Simulation summary

At the DD-RSH-CAM level, the Ar interstitial in ceria (CeO2) (remark: this charge state isn't settled) shows an Ar–O nearest-neighbour bond length for charge 0 of 2.51 Å and an Ar–O nearest-neighbour bond length for charge -1 of 2.53 Å.